Computed values

According to optB88-vdW//r2SCAN+rVV10, the reaction O-H* + MoO2Cl2 → O-MoO2Cl* + HCl at a full inhibitor layer of butyltrihydroxysilane (bound by Si(nBu)(OH)3 + H* → SiC4H11O2* + H2O; 2.8 per nm²) on non-crystalline SiO2 with 4.1 surface OH groups per square nanometer (lateral cell area: 1.45 nm²) (remark: not checked against measurements; one patch of a glass that a learned potential made; the slab has a lower form) has a reaction energy (from the separated reactants to the adsorbed products) of 0.10 eV.
According to r2SCAN+rVV10//rev-vdW-DF2, the dissociation of cyclo[C(CH2CH3)(SiI2)CHCHCHCH]* into cyclo[C(CH2CH3)(SiI)CHCHCHCH]* and I* on the Si-terminated IrSi(011) surface (axes b < a < c) (remark: not checked against measurements) has a reaction energy (each species adsorbed separately) of -0.07 eV.
At the rev-vdW-DF2//r2SCAN+rVV10 level, the reaction HfCp2Cl2 → Hf(C5H5)2Cl* + Cl* (HfCp2Cl2 = dichlorobis(cyclopentadienyl)hafnium) at a full inhibitor layer of bis(dimethylamino)dimethylsilane (bound by SiMe2(NMe2)2 → SiC6H17N2* + ½ H2; 1.9 per nm²) on clean ruthenium (0001) surface (lateral cell area: 1.57 nm²) (remark: not checked against measurements; a product has no bond to the surface, and might desorb; the inhibitors move aside, over an unknown barrier) shows a reaction energy (from the separated reactants to the adsorbed products) of 0.52 eV.
According to r2SCAN+rVV10//rev-vdW-DF2, CF3* → CF2* + F* on Rh(111) (remark: not checked against measurements; the slab's lower magnetic state isn't used) has a reaction energy (each species adsorbed separately) of -0.21 eV.
At the r2SCAN+rVV10//rev-vdW-DF2 level, cyclo[CH(CH3)CH2CH2CH2CH2CH2]_ads → cyclo[C(CH3)CH2CH2CH2CH2CH2]_ads + H_ads at the molybdenum (110) surface (remark: not checked against measurements) shows a reaction energy (each species adsorbed separately) of -0.17 eV.
According to optB88-vdW//rev-vdW-DF2, the reaction Al(CH3CH(CH2)CH3)2(Cp)* → Al(CH3CH(CH2)CH3)(Cp)* + CH3CH(CH2)CH3* on Al-terminated γ-TiAl(110) (remark: this method puts whole depositions too far uphill) has a reaction energy (each species adsorbed separately) of -0.54 eV.
According to optB88-vdW//rev-vdW-DF2, the reaction Ni(Cp)* → Ni(cyclo[CCHCHCHCH])* + H* on Ni/Si-terminated NiSi(010) (axes b < a < c) (remark: this method puts whole depositions too far uphill) has a reaction energy (each species adsorbed separately) of 0.13 eV.
According to optB88-vdW//rev-vdW-DF2, the fragmentation Ta(CH3)2(NH3)Cl2(a) → Ta(CH3)2Cl2(a) + NH3(a) on (10-11)-oriented ε-TaN with nitrogen termination (remark: this method puts whole depositions too far uphill) has a reaction energy (each species adsorbed separately) of -0.73 eV.
At the r2SCAN+rVV10//rev-vdW-DF2 level, COOH* → CO2* + H* on Ir(211) (remark: not checked against measurements) shows a reaction energy (each species adsorbed separately) of -0.04 eV.
At the r2SCAN+rVV10//rev-vdW-DF2 level, the reaction SiH2CH2CHCH2* → CH2CHCH2* + SiH2* on Si-terminated PtSi(011) (axes b < a < c) (remark: not checked against measurements) shows a reaction energy (each species adsorbed separately) of 0.05 eV.
According to r2SCAN+rVV10, the reaction [C4H9S]* + HfCl4 → Cl* + [C4H9S]HfCl3 at a full inhibitor layer of butanethiol (bound by BuSH + OH* → C4H9S* + H2O; 3.1 per nm²) on amorphous Ta2O5 with 4.7 OH per nm² (1.27 nm² cell) (remark: not checked against measurements; in the adsorbed product the ligand only bridges to the surface; one patch of a glass that a learned potential made; the slab has a lower form) has a reaction energy (from the separated reactants to the adsorbed products) of -0.93 eV.
At the optB88-vdW//r2SCAN+rVV10 level, the reaction HfCp2Me2 → Hf(C5H5)2Me* + Me* (HfCp2Me2 = bis(cyclopentadienyl)dimethylhafnium) at a full inhibitor layer of ethanol (bound by EtOH → C2H5O* + ½ H2; 6.7 per nm²), less one molecule per cell, on bare W(110) (1.48 nm² cell) (remark: not checked against measurements; a product has no bond to the surface, and might desorb; the reference layer relaxed to a lower form) shows a reaction energy (from the separated reactants to the adsorbed products) of 0.59 eV.
According to HSE06-D3(BJ)//r2SCAN+rVV10, the reaction Cl* + SiHCl3 → H* + SiCl4 on Cl-terminated Si(100)-(2×1), one Cl per surface dimer atom (lateral cell area: 1.18 nm²) (remark: not checked against measurements) has a reaction energy (from the separated reactants to the adsorbed products) of -0.36 eV, a reaction energy (from the separated reactants to the separated products) of 0.06 eV and a desorption energy of the gaseous product of 0.42 eV.
According to PBE0-D3(BJ) on r2SCAN+rVV10 geometries, the reaction Si-Si + H2 → Si-H + H-Si of one molecule with one Si-Si bond in hydrogenated amorphous silicon, with 10% H (modelled as H12Si108) (at one 2.44 Å bond picked as typical, with the attacked Si bonded to 4 Si, and the leaving Si to 4 Si at angles of 99°, 107° and 132° to the bond) (remark: the same calculation in r2SCAN+rVV10 missed its lab check on reaction energies; a learned potential made the glass; some cells of the glass have a lower form) has a reaction energy (from the free gas and the empty glass, negative if favourable) of 0.59 eV.
According to optB88-vdW//rev-vdW-DF2, the surface reaction cyclo[CCCCHCHCH]* → CCHCHCHCC* on a RuAl(100) surface terminated by Al (remark: not checked against measurements) has a reaction energy (each species adsorbed separately) of 1.33 eV.
According to RPBE//rev-vdW-DF2, the splitting of adsorbed MoO2I into adsorbed MoO2 and one iodine adatom on the silicon-terminated (10-11) plane of hexagonal MoSi2 (remark: this method puts whole depositions too far uphill; the surface itself rearranges) has a reaction energy (each species adsorbed separately) of 0.09 eV.
According to rev-vdW-DF2, *CoCl2 + *Al → *AlCl + *CoCl on Co(0001) (remark: this method puts whole depositions too far uphill) has a reaction energy (each species adsorbed separately) of -0.39 eV.
At the RPBE//rev-vdW-DF2 level, Mo(NH3)(OH)* → Mo(H2O)(NH2)* on the Mo/N-terminated β-Mo2N(001) surface (remark: this method puts whole depositions too far uphill) shows a reaction energy (each species adsorbed separately) of 0.37 eV.
According to r2SCAN+rVV10, the reaction Ta-N + H2O → Ta-OH + H-N of one molecule with one Ta-N bond in Ta3N5 in the amorphous state (for a single typical 2.09 Å bond, target Ta 5-fold coordinated by N, leaving N 4-fold by Ta at 97°, 99° and 148° to the bond) (remark: this method missed its lab check on reaction energies; a learned potential made the glass; other bonds change too; the search is unsure in glasses with a metal; the attacked bond doesn't fully break) has a reaction energy (from the free gas and the empty glass, negative if favourable) of 0.02 eV.
According to optB88-vdW//r2SCAN+rVV10, the reaction MoCl5 → MoCl4* + Cl* at a full inhibitor layer of trimethoxy(propyl)silane (bound by Si(nPr)(OMe)3 + H* → SiC5H13O2* + CH4O; 2.3 per nm²) on hydroxylated m-ZrO2(-111) with 4.5 bridging OH/nm² (lateral cell area: 1.33 nm²) (remark: not checked against measurements; a surface atom is drawn up, over an unknown barrier; other bonds change too) has a reaction energy (from the separated reactants to the adsorbed products) of -0.20 eV.
At the optB88-vdW//rev-vdW-DF2 level, SiH3SiH2SiH2(ads) → SiH2SiH2(ads) + SiH3(ads) on Mo5Si3(110) with Si termination (remark: not checked against measurements; a bond is so stretched that an adsorbate may be little more than its pieces) shows a reaction energy (each species adsorbed separately) of -1.20 eV.
At the RPBE//r2SCAN+rVV10 level, the reaction SiMe2(NMe2)2 → C6H17N2Si* + H* (by C-H scission, with the H going to the surface's N; SiMe2(NMe2)2 = bis(dimethylamino)dimethylsilane) on bare TiN(100) (1.16 nm² cell) (remark: not checked against measurements) shows a reaction energy (from the separated reactants to the adsorbed products) of 1.86 eV.
According to r2SCAN+rVV10, the etch step (*N)SiF3 + PF5(g) → *N(PF4) + SiF4(g) (PF5 breaking the last Si-N back bond; once the site has reacted with 2 HF; the site also has a dative bond) on β-Si3N4(0001) with 6.0 NH2 and 6.0 NH per nm² (1.50 nm² cell) (remark: not checked against measurements; other bonds change too; the by-product is still bonded; the reference surface relaxed to a lower form) has a reaction energy (from the separated reactants to the adsorbed products, before desorption) of -0.12 eV and a desorption energy of the gaseous product of 0.02 eV.
At the rev-vdW-DF2//r2SCAN+rVV10 level, the reaction SiMe2(tBu)(NMe2) → SiMe2(tBu)* + NMe2* (with further changes of bonds; SiMe2(tBu)(NMe2) = (tert-butyl)(dimethylamino)dimethylsilane) on amorphous HfO2 with 6.7 OH per nm² (1.19 nm² cell) (remark: not checked against measurements; one patch of a glass that a learned potential made; other bonds change too) shows a reaction energy (from the separated reactants to the adsorbed products) of -2.08 eV.
At the ωB97M-V//r2SCAN+rVV10 level, the reaction [C5H7O2]* + Ru(tmm)(CO)3 → [C5H7O2]Ru(tmm)(CO)2* + CO (Ru(tmm)(CO)3 = tricarbonyl(trimethylenemethane)ruthenium) at a full inhibitor layer of acetylacetone (enol) (bound by Hacac + OH* → C5H7O2* + H2O; 3.6 per nm²), less one molecule per cell, on non-crystalline Al2O3 with 7.2 surface OH groups per square nanometer (lateral cell area: 1.11 nm²) (remark: not checked against measurements; one patch of a glass that a learned potential made; the slab has a lower form) shows a reaction energy (from the separated reactants to the adsorbed products) of 0.67 eV and a reaction energy (from the separated reactants to the separated products) of 0.79 eV.
At the RPBE//r2SCAN+rVV10 level, the etch step CCl4(g) → CCl3 (on 2 Zr) + Cl (on 1 Zr), where the CCl3 is held only through its Cl, with no bond from its C to the surface (CCl4 breaking its C-Cl bond) on clean (100) surface of ZrN (lateral cell area of 1.36 nm²) (remark: not checked against measurements; a far lower form of the product probably exists; its electronic state is in doubt) shows a reaction energy (from the separated reactants to the product) of -3.02 eV.
According to rev-vdW-DF2, surface decomposition of SiH3F* to SiH3* + F* on the Si termination of CoSi2(111) (remark: not checked against measurements) has a reaction energy (each species adsorbed separately) of -0.61 eV.
According to rev-vdW-DF2 on r2SCAN+rVV10 geometries, the reaction Si-C + HF → Si-F + H-C of one molecule with one Si-C bond in amorphous organosilicate dielectric (SiCOH) with a CH2 bridge fraction of 0.25 (model composition Si32C16O48H32) (one bond selected for low E_product, r = 1.87 Å, θ(Si–C–X) = 107°/111°/116°, nearest neighbors of attacked Si: 2 O and 2 C, of leaving C: 2 H and 2 Si) (remark: the same calculation in r2SCAN+rVV10 missed its lab check on reaction energies; the glass is a bond-switching model) has a reaction energy (from the free gas and the empty glass, negative if favourable) of -1.53 eV.
According to RPBE//rev-vdW-DF2, dissociation of adsorbed CH3OH into CH2OH* and H* on Si-terminated t-WSi2(112) (tetragonal) (remark: not checked against measurements) has a reaction energy (each species adsorbed separately) of -0.51 eV.
At the rev-vdW-DF2 level, the reaction Al(CH3)2(Cp)* → Al(CH3)(Cp)* + CH3* on Al/Ni-terminated NiAl(110) (remark: this method puts whole depositions too far uphill) shows a reaction energy (each species adsorbed separately) of 0.23 eV.
At the RPBE//r2SCAN+rVV10 level, the ligand transfer F* + GaCl3 → Cl* + GaFCl2, which hands Cl to a top Zn atom (originally bonded to 4 F and 1 O) on fluorinated wz-ZnO(10-10), 11.9 F nm⁻² (lateral cell area of 1.34 nm²) (remark: not checked against measurements; a surface atom is also pulled from its site; the surface is metastable, as it has a lower form) shows a reaction energy (from the separated reactants to the adsorbed products, before desorption) of 0.23 eV.
At the r2SCAN+rVV10//rev-vdW-DF2 level, loss of a C atom from CCHCHCC* to the Al/Rh-terminated RhAl(110) surface, leaving CHCHCC* + C* (remark: not checked against measurements) shows a reaction energy (each species adsorbed separately) of 1.15 eV.